Computed values

r²SCAN+U gives V6O7F5 in P1 an elastic constant (C44) of 75.6 GPa, an elastic constant (C55) of 100 GPa, an elastic constant (C66) of 119 GPa, an elastic constant (C14) of 11.9 GPa, an elastic constant (C15) of -16.9 GPa and an elastic constant (C16) of -29.2 GPa.
r2SCAN meta-GGA predicts that VPt2Al4 in R-3m has an elastic constant (C11) of 295 GPa, an elastic constant (C12) of 109 GPa, an elastic constant (C13) of 81.8 GPa, an elastic constant (C33) of 298 GPa, an elastic constant (C44) of 72.5 GPa and an elastic constant (C14) of -13.5 GPa.
r2SCAN meta-GGA predicts that Y3CrB7 in Cmcm has an elastic constant (C44) of 163 GPa, an elastic constant (C55) of 169 GPa and an elastic constant (C66) of 152 GPa.
r²SCAN+rVV10 gives K3SrCe2S6 in C2/m an elastic constant (C11) of 84.3 GPa, an elastic constant (C12) of 25.7 GPa, an elastic constant (C13) of 24.5 GPa, an elastic constant (C22) of 84.3 GPa, an elastic constant (C23) of 24.6 GPa and an elastic constant (C33) of 61.2 GPa.
r²SCAN+U gives Ti3O5F in P-1 an elastic constant (C44) of 83.3 GPa, an elastic constant (C55) of 94.6 GPa, an elastic constant (C66) of 136 GPa, an elastic constant (C14) of 3.1 GPa, an elastic constant (C15) of -47.2 GPa and an elastic constant (C16) of -11.8 GPa.
r²SCAN+U gives Rb2NaMn3F12 in P-1 an elastic constant (C44) of 21.4 GPa, an elastic constant (C55) of 21.5 GPa, an elastic constant (C66) of 16.0 GPa, an elastic constant (C14) of -0.5 GPa, an elastic constant (C15) of -6.1 GPa and an elastic constant (C16) of 2.6 GPa.
r2SCAN meta-GGA gives Ca2Ag4Al5 in Fmmm an elastic constant (C44) of 20.7 GPa, an elastic constant (C55) of 57.4 GPa and an elastic constant (C66) of 40.6 GPa.
r2SCAN meta-GGA gives Sr4Hf3ZrO12 in P-1 an elastic constant (C45) of -0.1 GPa, an elastic constant (C46) of 0.1 GPa and an elastic constant (C56) of 0.2 GPa.
r2SCAN meta-GGA predicts that EuMg2Cu9 in P63/mmc has an elastic constant (C11) of 162 GPa, an elastic constant (C12) of 72.7 GPa, an elastic constant (C13) of 69.4 GPa, an elastic constant (C33) of 181 GPa and an elastic constant (C44) of 42.0 GPa.
r2SCAN meta-GGA predicts that Sr3Pd3Zn in Cmcm has an elastic constant (C44) of 26.3 GPa, an elastic constant (C55) of 23.7 GPa and an elastic constant (C66) of 24.0 GPa.
r²SCAN+rVV10 gives Ga2BiAs in P-4m2 an elastic constant (C11) of 108 GPa, an elastic constant (C12) of 20.8 GPa, an elastic constant (C13) of 40.6 GPa, an elastic constant (C33) of 89.5 GPa, an elastic constant (C44) of 40.0 GPa and an elastic constant (C66) of 22.9 GPa.
r2SCAN meta-GGA gives SrLaZn10 in Pmmm an elastic constant (C11) of 154 GPa, an elastic constant (C12) of 43.2 GPa, an elastic constant (C13) of 43.8 GPa, an elastic constant (C22) of 107 GPa, an elastic constant (C23) of 54.4 GPa and an elastic constant (C33) of 110 GPa.
r2SCAN meta-GGA predicts that Ru2GeSb in Pmc21 has an elastic constant (C11) of 249 GPa, an elastic constant (C12) of 91.7 GPa, an elastic constant (C13) of 123 GPa, an elastic constant (C22) of 263 GPa, an elastic constant (C23) of 130 GPa and an elastic constant (C33) of 277 GPa.
r²SCAN+rVV10 gives La4SnTe2Se in P2/m an elastic constant (C11) of 99.2 GPa, an elastic constant (C12) of 30.8 GPa, an elastic constant (C13) of 46.8 GPa, an elastic constant (C22) of 101 GPa, an elastic constant (C23) of 47.4 GPa and an elastic constant (C33) of 84.2 GPa.
r2SCAN meta-GGA gives V3Ni2Rh3 in Immm an elastic constant (C11) of 336 GPa, an elastic constant (C12) of 205 GPa, an elastic constant (C13) of 183 GPa, an elastic constant (C22) of 295 GPa, an elastic constant (C23) of 183 GPa and an elastic constant (C33) of 320 GPa.
r²SCAN+rVV10 predicts that TaMoS4 in Pm has an elastic constant (C44) of 14.7 GPa, an elastic constant (C55) of 14.0 GPa, an elastic constant (C66) of 81.1 GPa, an elastic constant (C15) of -3.4 GPa, an elastic constant (C25) of 2.7 GPa and an elastic constant (C35) of 0.2 GPa.
r2SCAN meta-GGA predicts that MgAl6O10 in Cm has an elastic constant (C44) of 93.6 GPa, an elastic constant (C55) of 86.4 GPa, an elastic constant (C66) of 134 GPa, an elastic constant (C15) of 34.6 GPa, an elastic constant (C25) of -37.8 GPa and an elastic constant (C35) of -5.9 GPa.
r²SCAN+rVV10 predicts that Ba2CdS3 in Pnma has an elastic constant (C11) of 72.7 GPa, an elastic constant (C12) of 35.3 GPa, an elastic constant (C13) of 31.6 GPa, an elastic constant (C22) of 87.8 GPa, an elastic constant (C23) of 28.1 GPa and an elastic constant (C33) of 76.9 GPa.
r2SCAN meta-GGA predicts that Hf3RhN in Cmcm has an elastic constant (C11) of 286 GPa, an elastic constant (C12) of 155 GPa, an elastic constant (C13) of 125 GPa, an elastic constant (C22) of 280 GPa, an elastic constant (C23) of 129 GPa and an elastic constant (C33) of 321 GPa.
r2SCAN meta-GGA predicts that CaRu6As4 in P-6m2 has an elastic constant (C11) of 337 GPa, an elastic constant (C12) of 137 GPa, an elastic constant (C13) of 153 GPa, an elastic constant (C33) of 290 GPa and an elastic constant (C44) of 103 GPa.
r²SCAN+rVV10 predicts that AgPd2AuF8 in P-1 has an elastic constant (C44) of 28.4 GPa, an elastic constant (C55) of 24.9 GPa, an elastic constant (C66) of 26.0 GPa, an elastic constant (C14) of 0.9 GPa, an elastic constant (C15) of -18.3 GPa and an elastic constant (C16) of 3.7 GPa.
r2SCAN meta-GGA predicts that Ca2Fe6P5 in I4/mmm has an elastic constant (C11) of 149 GPa, an elastic constant (C12) of 65.9 GPa, an elastic constant (C13) of 38.9 GPa, an elastic constant (C33) of 70.0 GPa, an elastic constant (C44) of 30.3 GPa and an elastic constant (C66) of 65.8 GPa.
r2SCAN meta-GGA gives C-type RhP3O9 in Cc an elastic constant (C46) of 10.9 GPa.
r2SCAN meta-GGA gives FePt5Bi in P4/mmm an elastic constant (C11) of 234 GPa, an elastic constant (C12) of 151 GPa, an elastic constant (C13) of 142 GPa, an elastic constant (C33) of 215 GPa, an elastic constant (C44) of 46.4 GPa and an elastic constant (C66) of 104 GPa.